Computed values

amorphous InGaZnO4, Zn atom (with a share of the trapped electrons; neighbours O at 1.96 and 2.00 Å; nearest metal Ga at 2.49 Å; 1.65 Å from the defect) at an O vacancy (charge 0; the missing O was bonded to 2 Ga and 2 Zn; nearest metals Ga at 1.4 Å, Zn at 1.6 Å, Zn at 2.3 Å, Ga at 2.4 Å and Zn at 3.5 Å) / r²SCAN ΔSCF (remark: not checked against measurements; a learned potential made the glass) / core-electron binding energy shift ΔCEBE of Zn 2p from the Zn mean in the defect-free film 0.29 eV
polar orthorhombic (Pca21) ZrO2 with Ti on 6.25% of the cation sites, (001) film at -3% biaxial strain, one quasi-random Zr30Ti2O64 cell, single domain, axis 1 the long one and 3 along the polarization as counted from fluorite / r2SCAN meta-GGA (remark: not checked against measurements) / elastic stiffness constant C44 89 GPa / elastic stiffness constant C55 99 GPa / elastic stiffness constant C66 149 GPa
gaseous Ti(NMe2), name: (dimethylamido)titanium / ωB97M-V//ωB97X-D3(BJ) (remark: the doublet is spin-contaminated, so the true gap may differ much; a ground state's spin is unsure) / doublet-state electronic energy with respect to the quartet state 0.13 eV
amorphous In-Zn-O with In:Zn = 1:3, Zn atom (neighbours O at 2.04, 2.06, 2.06, 2.15 and 2.17 Å; nearest metal Zn at 2.66 Å), undefected host, quenched structure no. 3 / r2SCAN meta-GGA (remark: not checked against measurements; a learned potential made the glass) / initial-state chemical shift of the Zn 1s binding energy from its mean in the defect-free film 0.20 eV
hydroxylated monoclinic HfO2(-111), with 2.3 terminal OH and 2.3 bridging OH per nm², band of the umbrella of CH3 bonded to C (one mode per cell) at the reacting site after the step OH* + EtSH → SEt* + H2O, 1.3 nm² cell / DFT (PBEsol) (remark: such values missed their lab check in r2SCAN+rVV10; the product may have lower forms) / harmonic frequency 1316 cm⁻¹
gas-phase reaction Ga(iPrCp) → Ga + iPrCp / a collision-limit estimate on r²SCAN-D4//PBE0-D3(BJ) (remark: not checked against measurements) / upper bound on log10(k∞/s⁻¹) at 200 °C -20.0 / upper bound on log10(k∞/s⁻¹) at 300 °C -13.5 / upper bound on log10(k∞/s⁻¹) at 400 °C -9.0
amorphous silicon oxycarbide with 9% C and no H (modelled as Si42C10O64), one CO2 molecule, at one cell's bottleneck, in a ring of 10 Si, 1 C and 9 O atoms, centred 2.43 Å from the nearest atom of the undisturbed glass, closest contact C to O 2.52 Å, at the transition state / r²SCAN+rVV10 (remark: the glass is a bond-switching model; for the intact gas, which may also react with the glass) / 7th highest guest harmonic frequency in the frozen-host approximation 140 cm⁻¹ / 8th highest guest harmonic frequency in the frozen-host approximation 60 cm⁻¹
Ir(111) with one fcc-bound O atom per four top-layer Ir atoms (2×2 periodicity), O atom (in OH; bonded to H, and to Ir of the surface) of reacted EtCOOH (split into C3H5O (on Ir and O) and OH (on Ir)), areal coverage of 0.98 per square nanometer / r²SCAN ΔSCF on r²SCAN+rVV10 geometries (remark: not checked against measurements; other products may be lower) / core-level O 1s binding-energy shift (relative to O bonded to H and C in gaseous EtCOOH, after adding the adsorbate-free surface's work function) -4.71 eV / initial-state part of the O 1s shift (relative to O bonded to H and C in gaseous EtCOOH, after adding the adsorbate-free surface's work function) -0.51 eV / final-state (screening) part of the O 1s shift (relative to O bonded to H and C in gaseous EtCOOH, after adding the adsorbate-free surface's work function) -4.20 eV
surface reaction CH3N(CH3)CHC(CH2)O(ads) + O(ads) → CH3N(CH2)CHC(CH2)O(ads) + OH(ads) on Cu(111) / optB88-vdW//rev-vdW-DF2 (remark: the same calculation in rev-vdW-DF2 missed its lab check) / activation energy relative to the separately adsorbed reactants 0.53 eV
the aqueous cleavage of the Si-O bond of SiH(OH)2-OSiH3 (a cluster model of hydrogen silsesquioxane) by OH⁻, 3 further explicit waters, etchant at 1 mol/L, associative path / ωB97M-V/SMD//B3LYP-D4 (remark: this method missed its lab check) / electronic energy change on forming the reactant complex from the isolated reactants -90.4 kJ mol⁻¹ / ΔE_elec of TS1 (Si-O formation) vs. separated reactants -35.6 kJ mol⁻¹ / electronic energy of the intermediate adduct with respect to the isolated reactants -78.8 kJ mol⁻¹ / ΔE_elec of the Si–O bond-breaking transition state TS2 vs. separated reactants -60.6 kJ mol⁻¹ / electronic energy of the exit-channel complex relative to the separated-reactant asymptote -91.1 kJ mol⁻¹
Ru(0001) (clean surface), reaction Ru(PhEt)(Et-chd) → Ru(PhEt)* + Et-chd* (Ru(PhEt)(Et-chd) = (1-ethyl-1,4-cyclohexadiene)(ethylbenzene)ruthenium) at a full inhibitor layer of butanal (bound by butanal → C4H7O* + ½ H2; 3.8 per nm²), less one molecule per cell,, lateral cell area 1.57 nm², under 10 Pa of gas / transition-state theory on r²SCAN+rVV10 (remark: not checked against measurements; a by-product's leaving isn't counted; a spectator ligand has slipped on or left its metal; from a constrained structure, not a true saddle; the inhibitors move aside, over an unknown barrier; with estimated vibrations) / lg(r_net / s⁻¹) per site, competing pathways excluded, T = 150 °C -11.1 / lg(r_net / s⁻¹) per site, competing pathways excluded, T = 250 °C -9.0 / lg(r_net / s⁻¹) per site, competing pathways excluded, T = 350 °C -7.6
bimolecular oxidative-addition reaction between Mo(C6H6)(CO)2(g) and SiH4(g) producing MoH(C6H6)(SiH3)(CO)2(g) / PW6B95-D3(BJ)//ωB97X-D3(BJ) (remark: the same calculation in ωB97M-V missed its lab check on transition metals' reaction enthalpies; the bond is only partly broken in the product) / ΔH of reaction at 298 K -125.8 kJ mol⁻¹
(111)-oriented bixbyite Sc2O3 with a clean surface, reaction Sc(HCOO)* + HCOOH(g) → Sc(HCOO)2* + H* (on O) at a top Sc atom (originally bonded to 5 O), 1.67 nm² slab cell / RPBE//r²SCAN+rVV10 (remark: not checked against measurements; a state may be metastable) / reaction energy of ligand uptake -0.51 eV
an adlayer of Cp on Mo(110), 1.75 nm² cell / optB88-vdW//rev-vdW-DF2 (remark: not checked against measurements) / average formation energy per adsorbate at a coverage of 0.6 nm⁻², relative to gas-phase CH4 and H2 3.56 eV / average formation energy per adsorbate at a coverage of 1.1 nm⁻², relative to gas-phase CH4 and H2 3.58 eV / average formation energy per adsorbate at a coverage of 1.7 nm⁻², relative to gas-phase CH4 and H2 3.63 eV / average formation energy per adsorbate at a coverage of 2.3 nm⁻², relative to gas-phase CH4 and H2 3.68 eV / average formation energy per adsorbate at a coverage of 2.9 nm⁻², relative to gas-phase CH4 and H2 3.75 eV / average formation energy per adsorbate at a coverage of 3.4 nm⁻², relative to gas-phase CH4 and H2 3.97 eV
Cu native-oxide surrogate, Cu2O(100) with 5.6 bridging OH per square nanometer, reaction HfCp(NMe2)3 → Hf(C5H5)(NMe2)2* + NMe2* (with further changes of bonds; HfCp(NMe2)3 = (cyclopentadienyl)tris(dimethylamido)hafnium), in-plane cell area 1.43 nm² / r²SCAN+rVV10 (remark: not checked against measurements; other bonds change too) / reaction energy from the separated reactants to the adsorbed products -2.04 eV
first intermediate in the aqueous cleavage of the Si-Si bond of Si(OH)2F-SiH3 (a cluster model of silicon) by HF2⁻, 3 further explicit waters, etchant at 1 mol/L, associative path; at this point: adduct / ωB97M-V/SMD//B3LYP-D4 / bond order (Wiberg) of the Si–Si linkage to the departing fragment 0.87 / q_IAO(central Si) 1.60 e / leaving Si atom charge (IAO) 0.27 e
testibiopalladite (PdSbTe), geometry optimized at the r²SCAN level / r²SCAN + Boltzmann transport with a constant relaxation time (remark: this method missed its lab check on Hall coefficients for a constant mean free path; the mean Hall coefficient's sign depends on the scattering that is assumed) / 295 K ordinary Hall coeff. (low field, − for electrons, + for holes) -2.28 ×10⁻¹⁰ m³/C
zircon-type HfSiO4, aluminum atom occupying a silicon lattice site, charge 0, spin 1/2, about Cs symmetry, nucleus: Hf with 8 O at 2.05 to 2.29 Å, 2.2 Å from the atom with the most spin / r²SCAN on HSE06 geometries (remark: a lower, rearranged state exists) / local spin population from Voronoi analysis -0.010 electrons
nitrogen-on-oxygen substitutional defect in amorphous indium-gallium-zinc oxide (In:Ga:Zn molar ratio of 4:1:1), parent site O, CN = 3: Ga (1.82 Å), In (2.11 Å), In (2.17 Å) / DD-PBE0 (remark: a learned potential made the glass; not checked against measurements, and a related check on crystals missed; a single hole may be bound too weakly; one site in one model) / (1+/0) donor level below the conduction band 1.16 eV / (0/1-) acceptor level below the conduction band 0.65 eV / (1+/0) donor level above the valence band 1.82 eV / (0/1-) acceptor level above the valence band 2.32 eV
vacuum-separated Hf0.5Zr0.5O2 (111) slab containing 5 cation layers and constructed from the monoclinic structure (space group P21/c), ordered in alternate Hf and Zr planes, lattice relaxed in the film plane, areas from the initial cut, zero adsorbate coverage / PBEsol on r²SCAN+rVV10 geometries (remark: not checked against measurements) / surface energy σ (mean of both faces) 1.28 J/m^2 / total energy relative to the bulk m-phase (P21/c) 390.6 meV per cation / vacuum-level difference ΔE_vac between the two sides (absolute value) 0.01 eV
hexagonal Hf5NiSb3 in P63/mcm, hexagonal, geometry optimized at the r²SCAN level / HSE06 hybrid DFT / mean Fermi velocity vF 4.62 ×10⁵ m/s
ZrCl4 adsorbed on hydroxylated bixbyite In2O3(111), with 3.4 bridging OH per nm², coverage 0.56 per nm², intact / r²SCAN+rVV10 (remark: at best metastable, as a reacted form is lower in r2SCAN+rVV10; a bond of the surface opens) / net atoms-in-molecules (Bader) charge on the adsorbate -0.16 e / adsorption-induced vacuum level shift 1.19 eV
Se-site Sn in free-standing 2H-MoSe2 single layer / rev-vdW-DF2 / q at EF = E_VBM + Eg/2 0.00 e
elementary step CH2NH* → CH2* + NH* on HfN(100) with mixed Hf/N termination / optB88-vdW//rev-vdW-DF2 (remark: the same calculation in rev-vdW-DF2 missed its lab check; the program warned about an electronic state) / Ea from the adsorbed reactant 1.22 eV / transition-state energy referenced to the vapour-phase reactant -0.92 eV